Calculations on the (110) surface plane of intermetallic YScRuAg [P4mm, #99] (t_film = 9.3 Å) with DFT-HSE06 yield a calculated energy band gap of 0.00 eV. With EAM (force field), we obtain for intermetallic Fe4Pd2Pt3 [Fmm2, #42] a Debye temperature (elastic) of 293.2 K. With BEEF-vdW, we obtain for the (10-10) surface plane of intermetallic Hf2RuAl3 [P63/mmc, #194] (t_film = 13.6 Å) a work function φ of 3.97 eV. Calculations on intermetallic Zr2NbIn [P4/mmm, #123] with rMS-RPBEl yield a mean density of states in a window of roughly ±0.2 eV centred on E_F of 1.009 states/eV per atom and an average Fermi velocity of 3.464 10⁵ m/s. With DFT-r2SCAN, we obtain for a Na-on-In substitution in intermetallic Ni3In [P63/mmc, #194] (1 of 6 replaced) (remark: doubtful: the average over energy may be far from the value at the Fermi level itself, and can even change the other way) a spin polarization ratio near the Fermi energy of -49.63 %. Calculations on Ni substituting for Mn in Cu2InMnSe4 [I-42m] (1 in 4) with r2SCAN+rVV10 (remark: doubtful: it includes the strain energy of another functional's geometry) yield a substitution energy of 1.49 eV. Calculations on SnSi5 [P1] with DFT-HSE06 yield a calculated maximum gap around the Fermi energy of 0.697 eV and a calculated energy gap between occupied and unoccupied states of 0.697 eV. Calculations on a Ti-on-Hf substitution in hafnium tritelluride [P21/m, #11] (1 of 8 replaced) with rVV10 yield a mean density of states in a window of roughly ±0.4 eV centred on E_F of 0.360 states/eV per atom. Calculations on ordered Cd0.4Zn0.6Se0.4Te0.6 [Cm, #8] with DFT-PBEsol yield an aggregate shear-wave velocity V_S of 1.887 km s⁻¹ and a Debye temperature (elastic) of 207.6 K. With SevenNet-0+D3(BJ) (machine-learned potential), we obtain for HAlTeO5 [C2/c] a volume of 11.7 Å3/atom. With r2SCAN+D3(BJ)-ATM, we obtain for intermetallic WZn6 [Fm-3m, #225] (remark: doubtful) a mean density of states in a window of roughly ±0.4 eV centred on E_F of 0.474 states/eV per atom. Calculations on a neutral Zn vacancy in Ba2ZnS3 [Pnma] (48-atom cell) with DFT-r2SCAN yield an average outward displacement of the defect's nearest neighbors of 0.041 Å and a maximum change in position of a host atom of 0.150 Å. With DFT-r2SCAN, we obtain for a neutral Ag self-interstitial in chromium silver sulfide (Cr2AgS4) [I41/amd, #141] (cell size N_atoms = 28) a maximum change in position of a host atom of 1.617 Å. Calculations on barium tantalum chromium oxide (Ba3Ta2CrO9) [P-3m1, #164] with DFT-HSE06 yield a mean density of states in a window of roughly ±0.4 eV centred on E_F of 0.107 states/eV per atom, a spin polarization ratio near the Fermi energy of -90.05 % and a largest local spin magnetic moment μ_spin of 2.446 μ_B. Calculations on the (100) surface of Ta2NbGa2 [P4/mbm] (10.3 Å film) with DFT-PBEsol yield an E_surf of 2.88 J/m2. With HISS, we obtain for the (001) surface of Zr2TaGe6 [C222] (20.8 Å film) a mean density of states in a window of roughly ±0.2 eV centred on E_F of 0.277 states/eV per atom.